Relaxed structures from a DFT study of these cases:
- C on O's site with added H near the interface of amorphous Al2O3 on amorphous InGa3Zn2O8
- C on O's site near the interface of amorphous Al2O3 on amorphous InGa3Zn2O8

They can include metastable forms and reference structures, such as a clean host or a free molecule. Learned potentials proposed many of the starting structures, and made any amorphous part.

A periodic cell (Al52CGa30HIn10O157Zn20, charge +2, net moment 1 μB), relaxed in r2SCAN:
271
Lattice="11 0 0 0 11 0 0 0 25.3497" pbc="T T T"
O 7.851 9.385 0.207
Ga 8.322 3.925 0.298
O 0.276 9.919 0.29
In 2.515 3.91 0.449
Zn 7.536 0.332 0.673
Zn 3.598 0.666 0.707
O 5.558 7.23 0.663
Ga 9.575 9.107 0.928
Ga 5.525 5.262 0.967
Ga 3.442 7.368 1.032
O 8.956 5.485 1.133
O 5.798 3.213 1.21
O 3.674 5.486 1.162
O 1.518 7.744 1.208
In 10.994 6.208 1.26
O 8.989 2.829 1.63
O 2.991 2.284 1.678
Zn 10.934 2.875 1.719
O 3.29 10.064 1.718
O 0.355 0.994 1.801
Zn 1.425 9.719 1.922
O 8.97 10.571 2.112
O 6.261 0.371 2.172
O 0.799 4.474 2.312
O 9.852 7.806 2.318
Ga 6.031 2.112 2.625
Zn 8.283 6.403 2.746
O 5.999 5.545 2.798
O 3.935 7.802 2.82
O 7.252 8 3.091
Ga 10.246 0.384 3.185
Zn 8.721 3.651 3.317
Ga 5.625 7.307 3.424
Ga 3.846 9.836 3.447
In 7.272 10.022 3.438
Ga 2.817 2.009 3.459
O 0.352 9.838 3.607
O 4.632 2.561 3.86
Zn 4.757 4.599 3.897
O 0.915 6.72 3.874
O 7.261 2.477 3.957
Ga 10.681 8.079 3.958
O 2.876 0.331 4.117
Ga 1.25 4.811 4.072
O 9.968 1.899 4.292
O 8.73 5.254 4.291
Zn 2.757 7.135 4.337
O 5.419 9.703 4.378
O 1.736 2.942 4.573
O 3.083 5.218 4.669
O 8.669 10.705 4.874
O 2.944 8.901 5.061
Zn 1.602 10.349 5.111
Ga 8.274 1.533 5.234
O 5.196 7.191 5.247
Ga 5.474 2.458 5.553
O 5.887 4.275 5.616
O 10.009 8.004 5.642
O 0.484 4.694 5.812
Zn 10.691 2.897 5.862
Ga 4.62 8.84 5.989
O 6.612 1.113 6.07
In 7.805 4.992 6.168
O 8.696 2.892 6.542
In 2.421 3.871 6.513
Zn 4.787 5.812 6.481
Zn 10.715 6.32 6.565
In 9.087 9.59 6.642
O 0.515 10.329 6.649
O 4.041 2.458 6.734
O 4.532 10.44 6.991
O 7.067 9.151 7.17
O 0.952 2.441 7.411
Ga 6.312 10.817 7.395
O 9.152 5.751 7.493
O 1.253 7.075 7.491
Zn 1.558 0.575 7.714
O 6.318 5.886 7.742
Ga 0.825 8.784 7.717
O 3.544 5.109 7.759
O 4.203 8.027 7.813
O 8.796 0.281 7.999
Ga 4.44 1.951 8.445
In 8.038 2.254 8.542
O 10.098 8.977 8.508
O 6.139 1.225 8.679
Zn 2.817 6.705 8.695
In 6.172 7.811 8.742
Ga 3.857 9.787 8.668
O 2.01 9.597 8.813
O 3.16 0.764 8.891
Ga 5.502 4.83 9.097
Ga 0.378 2.716 9.168
Zn 8.828 5.125 9.25
O 7.165 4.015 9.512
O 9.674 3.218 9.555
O 5.519 9.723 9.562
Ga 9.634 10.836 9.64
O 0.237 0.869 9.689
O 4.495 3.314 9.682
O 1.573 3.946 9.839
Ga 9.539 7.936 9.927
O 4.866 6.318 10.02
O 7.786 7.442 9.963
Zn 1.907 0.062 10.335
Zn 6.365 0.197 10.506
O 8.269 0.933 10.508
O 9.989 6.244 10.467
O 2.019 6.957 10.583
Ga 3.051 3.359 10.82
O 9.856 9.483 10.997
In 0.73 5.398 11.207
O 2.997 9.778 11.235
H 7.452 4.185 11.332
O 2.474 1.735 11.498
In 9.317 2.359 11.67
Zn 7.894 6.513 11.711
Ga 4.441 6.377 11.809
Ga 2.174 8.295 11.866
O 5.382 0.914 11.998
O 8.081 4.458 12.046
O 3.424 4.722 12.034
O 10.913 3.584 12.101
O 6.106 6.899 12.447
Zn 3.753 0.067 12.465
O 10.419 0.94 12.843
Ga 1.185 1.46 12.827
Ga 9.9 9.171 12.85
O 3.489 7.505 12.964
O 8.528 7.904 12.983
O 0.65 8.359 13.011
O 0.678 5.664 13.314
Ga 6.224 1.763 13.351
O 8.114 2.048 13.542
O 2.091 10.994 13.501
Ga 6.763 8.274 13.564
C 5.915 3.693 13.662
Zn 4 4.059 13.748
O 6.588 10.067 13.803
Al 0.195 4.066 13.858
Al 7.904 4.069 13.853
O 1.419 2.78 14.018
Al 0.723 7.092 14.29
O 9.727 10.019 14.476
Ga 9.499 0.914 14.612
O 9.556 3.996 14.562
O 7.585 5.648 14.737
Al 3.751 7.507 14.801
O 4.184 5.716 15.004
O 5.563 1.366 15.112
O 5.776 7.61 15.074
O 3.424 9.29 15.119
Al 2.075 10.463 15.157
O 2.105 6.851 15.304
O 10.366 7.307 15.36
Al 6.519 10.848 15.353
Al 5.907 5.769 15.498
O 3.276 3.443 15.564
Al 8.807 6.527 15.74
Al 1.536 2.517 15.819
O 0.823 4.3 15.826
O 8.11 0.389 15.928
O 10.597 1.908 15.88
Al 2.543 5.159 15.858
O 2.366 0.956 16.046
Al 9.986 9.009 15.988
Al 4.799 2.683 16.146
O 8.281 8.229 16.101
O 0.732 9.673 16.052
O 5.907 4.086 16.321
Al 9.89 3.581 16.373
O 5.782 9.802 16.536
Al 6.594 8.182 16.726
Al 4.118 9.353 16.755
O 9.061 5.192 16.916
O 8.183 2.89 16.951
O 6.724 6.329 17.13
O 4.144 7.651 17.071
Al 7.374 4.441 17.317
Al 8.067 1.235 17.485
O 2.639 5.3 17.606
O 4.418 1.979 17.676
O 2.988 10.211 17.679
O 1.636 2.579 17.767
Al 1.229 9.642 17.781
Al 2.785 1.048 17.925
Al 2.929 6.969 18.136
O 10.267 9.133 18.107
O 10.423 3.486 18.192
O 6.636 0.626 18.317
O 1.49 7.977 18.258
Al 1.279 4.338 18.366
O 9.444 0.821 18.515
Al 0.015 1.81 18.536
O 6.9 8.513 18.451
O 0.992 0.225 18.588
O 0.222 5.752 18.585
Al 9.56 5.08 18.916
Al 7.329 6.817 18.907
O 9.076 6.878 19.048
Al 10.837 7.453 18.954
O 7.559 4.805 19.056
Al 5.246 1.59 19.234
Al 6.458 10.076 19.32
Al 9.529 10.24 19.364
O 3.489 0.968 19.672
O 4.853 9.321 19.736
O 3.54 6.755 19.767
O 1.954 4.236 20.085
O 6.081 6.485 20.146
O 0.551 1.906 20.249
O 6.1 2.888 20.184
O 8.01 9.98 20.238
Al 1.067 0.159 20.482
Al 6.246 4.681 20.546
O 5.785 0.441 20.591
O 9.868 4.751 20.646
Al 4.878 7.757 20.599
O 2.203 9.757 20.603
O 0.243 7.522 20.691
Al 3.886 10.516 20.679
Al 3.007 5.468 20.836
O 10.505 10.348 20.798
Al 1.376 3.023 21.265
O 4.458 4.594 21.375
Al 0.112 5.848 21.531
Al 6.697 1.734 21.564
Al 1.788 8.177 21.55
O 6.403 8.466 21.754
O 1.865 6.253 21.925
O 3.673 8.165 21.894
O 8.378 2.384 21.97
O 7.291 4.891 22.038
Al 7.737 9.668 21.959
Al 8.98 4.241 22.108
O 1.094 0.434 22.275
O 2.761 2.475 22.278
O 0.438 3.962 22.395
O 3.985 10.948 22.486
Al 10.716 10.233 22.632
Al 4.223 3.402 22.677
O 7.083 0.133 22.765
O 9.85 5.993 22.806
O 9.194 9.095 22.775
O 5.705 2.458 22.868
Al 2.56 0.846 23.063
O 0.903 8.86 23.052
Al 6.663 5.767 23.45
O 5.074 6.352 23.391
Al 4.259 7.852 23.5
Al 5.442 10.845 23.517
Al 8.791 1.782 23.599
Al 9.335 7.475 23.569
O 10.074 0.579 23.925
O 9.332 3.623 23.959
O 7.662 7.114 24.042
O 5.522 9.106 23.971
Al 0.11 3.986 24.092
O 4.106 3.496 24.441
O 2.163 0.56 24.717
O 2.965 8.045 24.656
Al 5.749 2.596 24.785
O 6.706 4.614 24.845
Al 1.133 8.418 24.803
O 5.179 0.847 24.931
O 7.573 1.954 24.885
O 0.972 5.202 24.994
O 10.351 7.718 24.997
Al 6.661 8.203 25.049
O 0.596 2.628 25.118
Al 0.469 0.775 25.281

A periodic cell (Al52CGa30HIn10O157Zn20, charge +4, net moment 1 μB), relaxed in r2SCAN:
271
Lattice="11 0 0 0 11 0 0 0 25.3497" pbc="T T T"
O 7.833 9.391 0.21
Ga 8.253 3.928 0.265
O 0.257 9.892 0.306
In 2.487 3.848 0.423
O 5.454 7.106 0.392
Zn 7.503 0.332 0.66
Zn 3.63 0.633 0.7
Ga 5.489 5.213 0.944
Ga 9.546 9.098 0.938
Ga 3.375 7.28 1.021
O 8.871 5.49 1.092
O 5.874 3.225 1.177
O 3.631 5.41 1.183
O 1.473 7.705 1.227
In 10.929 6.178 1.271
O 8.947 2.834 1.597
O 3.022 2.263 1.669
Zn 10.886 2.861 1.694
O 3.276 10.063 1.738
O 0.356 0.994 1.785
Zn 1.423 9.685 1.915
O 8.951 10.572 2.114
O 6.225 0.377 2.16
O 0.716 4.458 2.332
O 9.802 7.792 2.334
Ga 6.011 2.12 2.612
Zn 8.22 6.411 2.712
O 5.965 5.553 2.764
O 3.925 7.766 2.772
O 7.16 8.023 2.92
Ga 10.249 0.382 3.154
Zn 8.673 3.674 3.273
Ga 2.793 2.003 3.448
Ga 5.594 7.301 3.429
In 7.249 10.019 3.408
Ga 3.847 9.854 3.452
O 0.332 9.825 3.594
O 4.611 2.578 3.841
O 7.238 2.486 3.945
Zn 4.72 4.613 3.878
O 0.875 6.708 3.883
Ga 10.649 8.07 3.958
O 2.883 0.342 4.15
Ga 1.209 4.802 4.073
O 9.95 1.865 4.278
O 8.685 5.274 4.258
Zn 2.721 7.126 4.276
O 5.413 9.688 4.388
O 1.715 2.939 4.569
O 3.054 5.221 4.677
O 8.595 10.689 4.893
O 2.942 8.875 5.026
Zn 1.584 10.306 5.068
Ga 8.251 1.531 5.203
O 5.222 7.18 5.248
Ga 5.431 2.469 5.539
O 5.851 4.279 5.617
O 10.014 8.038 5.66
Zn 10.686 2.877 5.825
O 0.458 4.689 5.823
Ga 4.595 8.809 5.982
O 6.582 1.147 6.085
In 7.781 4.99 6.139
O 8.685 2.899 6.498
In 2.402 3.898 6.508
Zn 4.782 5.814 6.488
Zn 10.677 6.317 6.566
In 9.025 9.583 6.642
O 3.987 2.427 6.726
O 0.597 10.362 6.676
O 4.475 10.405 6.998
O 7.026 9.154 7.215
Ga 6.253 10.817 7.348
O 0.941 2.434 7.396
Zn 1.728 0.65 7.515
O 9.089 5.791 7.473
O 1.204 7.086 7.488
Ga 0.789 8.805 7.718
O 3.554 5.097 7.782
O 6.303 5.899 7.757
O 4.2 7.984 7.81
O 8.792 0.302 7.988
Ga 4.411 1.925 8.434
In 8.002 2.243 8.462
O 10.04 8.997 8.498
Zn 2.775 6.713 8.615
O 6.099 1.176 8.682
Ga 3.831 9.725 8.685
In 6.169 7.795 8.767
O 3.113 0.728 8.877
O 2.009 9.438 8.901
Ga 5.506 4.803 9.09
Ga 0.364 2.656 9.154
Zn 8.827 5.098 9.223
O 7.165 3.967 9.437
O 9.656 3.187 9.513
O 5.451 9.664 9.628
Ga 9.595 10.832 9.626
O 4.492 3.275 9.683
O 0.154 0.888 9.826
O 1.602 3.878 9.803
Ga 9.512 7.924 9.922
O 5.034 6.272 10.132
O 7.744 7.484 10.114
O 10.115 6.251 10.242
Zn 1.788 10.96 10.248
Zn 6.29 0.192 10.491
O 8.218 0.866 10.553
O 2.235 6.786 10.624
Ga 3.046 3.258 10.809
O 9.947 9.473 10.971
In 0.735 5.365 11.079
H 7.528 4.287 11.305
O 2.925 9.796 11.251
O 2.435 1.667 11.5
In 9.217 2.403 11.581
Ga 4.333 6.162 11.812
Ga 2.225 8.244 11.79
O 8.267 4.534 11.904
Zn 7.45 6.763 11.872
O 0.002 3.476 11.991
O 5.325 0.855 12.071
O 3.497 4.472 12.149
Zn 3.598 0.143 12.415
Ga 1.103 1.541 12.796
O 5.933 5.992 12.788
Ga 10.009 9.183 12.791
O 3.564 7.509 12.885
O 8.387 8.195 12.928
O 0.694 8.314 12.947
O 10.274 1.115 12.98
O 0.696 5.671 13.231
O 7.645 2.479 13.382
O 1.929 0.026 13.515
Ga 6.326 1.211 13.517
Al 0.274 4.051 13.668
Al 8.171 4.173 13.679
Zn 4.017 4.018 13.895
O 1.477 2.832 14.042
O 7.928 5.812 14.344
Al 0.755 7.08 14.252
Ga 7.365 8.883 14.267
O 6.86 10.591 14.257
O 9.73 3.925 14.468
O 9.804 9.973 14.462
Al 6.11 6.095 14.606
Al 3.797 7.606 14.672
Ga 9.806 0.846 14.771
O 5.818 7.882 14.831
O 4.303 5.8 14.963
C 5.839 3.966 15.095
O 5.411 1.33 15.209
O 2.178 6.89 15.24
O 3.468 9.339 15.177
Al 2.151 10.543 15.164
O 10.397 7.423 15.316
O 3.271 3.528 15.69
Al 8.811 6.658 15.661
O 2.631 1.114 15.89
Al 1.538 2.598 15.871
Al 2.641 5.273 15.943
Al 6.621 0.211 16.026
O 8.427 0.545 15.98
O 10.776 1.952 15.976
O 0.902 4.377 15.988
O 8.184 8.362 15.961
Al 10.11 9.075 16.039
O 0.796 9.826 16.071
Al 4.151 2.058 16.196
O 5.875 3.709 16.277
Al 10.086 3.804 16.317
O 6.755 6.2 16.501
O 8.34 3.181 16.661
O 5.838 9.798 16.729
O 9.237 5.403 16.792
Al 6.31 7.97 16.828
Al 4.141 9.427 16.843
Al 7.539 4.699 17.131
O 4.344 7.709 17.161
Al 8.384 1.61 17.377
O 6.732 1.162 17.649
O 2.766 5.396 17.683
O 2.956 10.319 17.674
O 1.686 2.57 17.848
Al 1.243 9.663 17.821
O 4.262 1.804 17.94
O 10.309 9.166 18.03
O 10.429 3.546 18.171
O 1.583 7.985 18.23
Al 3.099 7.042 18.299
Al 2.688 1.005 18.384
Al 1.377 4.392 18.378
O 6.823 8.204 18.506
O 0.911 0.252 18.577
O 9.459 0.986 18.574
Al 0.03 1.9 18.609
O 0.292 5.765 18.594
O 7.695 4.939 18.851
Al 9.634 5.109 18.938
Al 5.685 1.635 18.981
Al 10.937 7.449 19.007
O 9.186 6.928 19.147
Al 7.471 6.759 19.274
Al 9.582 10.346 19.312
O 4.634 9.157 19.735
Al 6.356 9.589 19.699
O 3.567 6.713 19.954
O 2.949 0.694 20.104
O 6.246 2.898 20.108
O 1.951 4.215 20.125
O 8.083 9.966 20.067
O 5.992 0.416 20.197
O 6.056 6.283 20.207
O 0.485 1.918 20.313
Al 1.128 0.162 20.516
O 1.909 9.494 20.531
Al 6.104 4.582 20.699
O 9.839 4.72 20.661
O 0.231 7.397 20.748
Al 3.575 10.102 20.826
O 10.477 10.415 20.795
Al 2.984 5.41 20.941
Al 4.959 7.598 20.925
Al 1.353 3 21.306
O 6.454 8.632 21.32
O 4.406 4.449 21.426
Al 6.753 1.628 21.491
Al 0.097 5.767 21.605
Al 1.69 8.073 21.632
Al 7.798 9.627 21.829
O 8.389 2.353 21.958
O 1.874 6.213 22.039
O 3.577 8.412 21.956
Al 8.941 4.204 22.119
O 7.257 4.84 22.066
O 1.124 0.318 22.309
O 2.676 2.445 22.371
O 0.427 3.982 22.41
O 4.011 10.935 22.457
O 7.058 0.087 22.608
Al 10.702 10.203 22.613
Al 4.19 3.246 22.691
O 9.188 9.068 22.74
O 5.692 2.344 22.776
O 9.802 5.958 22.836
O 5.137 6.644 22.812
Al 2.573 0.785 23.075
O 0.825 8.79 23.091
Al 6.592 5.84 23.381
Al 4.236 7.985 23.54
Al 5.463 10.856 23.482
Al 8.822 1.776 23.589
Al 9.307 7.466 23.567
O 10.079 0.559 23.92
O 9.318 3.599 23.959
O 7.601 7.165 23.975
Al 0.085 3.982 24.109
O 5.474 9.177 24.065
O 4.142 3.49 24.428
O 2.177 0.52 24.734
Al 5.773 2.585 24.747
O 6.623 4.637 24.743
O 2.906 7.959 24.657
O 7.564 1.935 24.834
Al 1.075 8.37 24.827
O 5.191 0.859 24.906
O 0.945 5.188 25.018
O 10.29 7.694 25.023
Al 6.632 8.235 25.039
O 0.606 2.609 25.101
Al 0.476 0.743 25.272

A periodic cell (Al52CGa30HIn10O157Zn20, charge +4, net moment 1 μB), relaxed in r2SCAN:
271
Lattice="11 0 0 0 11 0 0 0 25.3497" pbc="T T T"
O 7.887 9.401 0.208
Ga 8.35 3.952 0.289
O 0.318 9.947 0.305
In 2.556 3.919 0.428
O 5.603 7.198 0.64
Zn 7.541 0.336 0.662
Zn 3.648 0.698 0.707
Ga 5.561 5.247 0.941
Ga 9.608 9.138 0.927
Ga 3.479 7.357 0.999
O 8.983 5.512 1.121
O 5.852 3.227 1.182
O 3.709 5.48 1.179
O 1.563 7.767 1.21
In 0.026 6.24 1.284
O 9.004 2.857 1.624
O 3.028 2.314 1.673
Zn 10.948 2.91 1.719
O 3.318 10.123 1.738
O 0.409 1.035 1.794
Zn 1.47 9.719 1.927
O 8.989 10.592 2.123
O 6.27 0.384 2.168
O 0.799 4.499 2.336
O 9.869 7.834 2.323
Ga 6.03 2.127 2.602
Zn 8.315 6.447 2.725
O 6.027 5.527 2.78
O 3.972 7.833 2.772
Ga 10.294 0.413 3.135
O 7.253 8.03 3.053
Zn 8.686 3.719 3.277
Ga 5.644 7.29 3.348
Ga 2.8 2.032 3.444
In 7.281 10.037 3.429
Ga 3.881 9.909 3.454
O 0.363 9.86 3.598
O 4.626 2.59 3.83
Zn 4.725 4.622 3.84
O 7.25 2.516 3.937
O 0.91 6.744 3.863
Ga 10.684 8.111 3.967
O 2.88 0.377 4.149
Ga 1.245 4.846 4.083
Zn 2.761 7.166 4.229
O 9.987 1.88 4.262
O 8.731 5.299 4.285
O 5.43 9.814 4.431
O 1.737 2.973 4.577
O 3.092 5.256 4.697
O 8.593 10.72 4.935
O 2.939 8.916 5.001
Zn 1.598 10.352 5.089
Ga 8.289 1.567 5.17
O 5.217 7.235 5.172
Ga 5.45 2.517 5.517
O 5.848 4.318 5.604
O 10.037 8.051 5.662
Zn 10.688 2.924 5.805
O 0.491 4.718 5.826
Ga 4.586 8.835 5.941
O 6.628 1.247 6.128
In 7.764 5.034 6.141
Zn 4.74 5.882 6.39
O 8.726 2.924 6.461
In 2.41 3.882 6.504
Zn 10.663 6.32 6.56
O 4 2.438 6.698
In 9.068 9.614 6.669
O 0.549 10.333 6.666
O 4.455 10.429 6.991
O 7.035 9.191 7.181
Ga 6.24 10.828 7.24
O 0.897 2.464 7.415
O 9.089 5.8 7.49
O 1.226 7.041 7.476
Zn 1.576 0.643 7.586
O 6.264 5.99 7.669
O 4.17 7.99 7.739
Ga 0.779 8.756 7.694
O 3.607 5.09 7.778
O 8.796 0.294 8.055
Ga 4.384 1.851 8.382
In 7.922 2.22 8.355
O 10.061 8.928 8.484
Zn 2.768 6.708 8.649
Ga 3.798 9.704 8.641
O 6.05 1.09 8.659
In 6.174 7.829 8.691
O 3.036 0.738 8.876
Ga 5.333 4.809 8.883
O 1.987 9.428 8.87
Ga 0.216 2.67 9.141
O 6.99 3.939 9.113
Zn 8.626 5.088 9.184
O 9.512 3.202 9.506
O 4.396 3.223 9.622
O 5.333 9.561 9.695
Ga 9.507 10.902 9.748
O 0.111 0.894 9.789
O 1.463 3.891 9.823
Ga 9.458 7.96 9.914
O 4.854 6.276 10.011
O 7.701 7.538 10.049
Zn 1.716 10.911 10.229
Zn 6.213 0.124 10.42
O 9.832 6.222 10.445
O 8.093 0.875 10.613
O 1.959 6.814 10.582
Ga 2.908 3.128 10.665
O 9.904 9.502 11.007
In 0.544 5.331 11.103
O 2.826 9.759 11.268
O 2.278 1.645 11.507
In 8.943 2.552 11.594
H 4.74 4.038 11.611
Zn 7.981 6.389 11.724
Ga 4.654 6.765 11.705
Ga 2.094 8.214 11.775
O 5.165 0.862 11.933
O 10.821 3.439 12.027
O 3.863 4.274 11.964
O 8.017 4.463 12.111
Zn 3.458 0.146 12.412
O 6.235 7.09 12.48
Ga 0.89 1.486 12.763
O 3.485 7.502 12.887
Ga 9.98 9.237 12.873
O 10.087 1.042 12.961
O 8.635 7.97 12.994
O 0.66 8.309 12.998
O 0.557 5.577 13.243
Ga 6.268 1.051 13.313
O 1.813 0.017 13.518
O 7.644 2.226 13.483
Ga 6.952 8.46 13.529
Al 0.042 3.981 13.744
Zn 3.981 4.104 13.843
Al 7.919 4.066 13.811
O 6.788 10.284 13.881
O 1.26 2.74 14.038
Al 0.742 7.011 14.2
O 7.772 5.754 14.547
O 9.503 3.835 14.599
O 9.767 9.98 14.584
C 5.958 3.671 14.693
O 4.518 5.775 14.669
Ga 9.564 0.841 14.77
Al 3.773 7.479 14.758
O 5.293 1.046 15.019
O 5.947 7.851 15.027
Al 6.145 6.106 15.136
O 2.186 6.644 15.129
O 3.436 9.278 15.077
Al 2.1 10.475 15.137
O 10.503 7.319 15.373
O 3.163 3.533 15.515
Al 6.514 10.842 15.583
Al 8.944 6.554 15.672
Al 1.365 2.49 15.834
O 2.562 1.082 15.896
O 5.77 3.43 15.861
O 0.672 4.273 15.9
Al 2.279 5.075 15.949
O 8.081 0.553 15.966
O 10.597 1.865 16.023
Al 4.157 2.061 15.982
Al 10.091 8.977 16.083
O 0.795 9.738 16.102
O 8.373 8.166 16.197
Al 9.878 3.654 16.439
Al 4.127 9.303 16.749
O 5.823 9.7 16.673
O 9.126 5.318 16.909
O 6.571 6.1 16.864
O 4.065 7.577 16.93
Al 6.707 8.062 16.88
O 8.105 3.068 16.959
Al 8.042 1.409 17.547
Al 7.523 4.696 17.474
O 2.55 5.293 17.634
O 2.996 10.263 17.596
O 4.32 1.916 17.691
O 1.618 2.559 17.757
Al 1.27 9.642 17.826
Al 2.737 1.038 18.111
O 10.306 9.147 18.124
Al 2.944 6.945 18.15
O 6.606 0.683 18.256
O 10.421 3.527 18.252
O 1.517 7.972 18.262
O 9.455 0.907 18.494
Al 1.21 4.357 18.474
O 7.014 8.519 18.542
O 1.019 0.242 18.601
Al 0.013 1.85 18.574
O 0.164 5.791 18.636
Al 9.548 5.126 19.146
Al 10.885 7.479 19.085
Al 5.221 1.593 19.242
O 7.749 4.658 19.182
Al 6.472 10.13 19.326
O 9.114 6.945 19.417
Al 9.591 10.339 19.35
O 4.859 9.309 19.652
O 3.461 0.95 19.765
O 3.554 6.764 19.768
Al 7.494 7.402 19.841
O 6.051 6.359 20.004
O 1.973 4.271 20.124
O 6.11 2.851 20.168
O 8.074 10.182 20.183
O 0.608 1.932 20.263
Al 1.134 0.177 20.52
Al 6.305 4.644 20.507
O 5.773 0.413 20.552
Al 4.956 7.732 20.552
O 2.23 9.742 20.589
Al 3.928 10.447 20.724
O 10.013 4.69 20.78
O 0.37 7.494 20.775
O 10.571 10.361 20.781
Al 3.079 5.478 20.874
Al 1.439 3.031 21.313
O 6.793 8.296 21.284
O 4.508 4.563 21.357
Al 6.726 1.685 21.569
Al 1.881 8.188 21.596
Al 0.249 5.822 21.68
O 3.808 8.26 21.86
Al 7.785 9.638 21.881
O 8.399 2.372 21.978
O 7.338 4.93 22.01
O 2.013 6.293 22.012
Al 8.982 4.229 22.148
O 1.145 0.45 22.287
O 2.835 2.453 22.268
O 0.642 4.035 22.481
O 4.028 10.933 22.505
Al 10.759 10.244 22.638
O 7.067 0.072 22.699
Al 4.278 3.397 22.672
O 9.247 9.108 22.737
O 5.755 2.451 22.857
O 9.922 6.007 22.873
Al 2.619 0.848 23.076
O 0.968 8.894 23.066
O 5.111 6.374 23.313
Al 6.695 5.795 23.429
Al 4.319 7.878 23.492
Al 5.478 10.814 23.546
Al 8.858 1.794 23.606
Al 9.373 7.504 23.581
O 10.129 0.587 23.919
O 9.387 3.627 23.939
O 7.691 7.145 24.015
O 5.554 9.106 24.008
Al 0.153 4.03 24.131
O 4.16 3.511 24.432
O 3 8.037 24.634
O 2.211 0.586 24.726
Al 5.803 2.597 24.761
O 6.751 4.621 24.805
Al 1.173 8.44 24.813
O 5.231 0.857 24.933
O 7.621 1.948 24.865
O 1.011 5.239 25.038
O 10.386 7.758 25.008
O 0.63 2.654 25.128
Al 6.697 8.216 25.053
Al 0.521 0.798 25.286
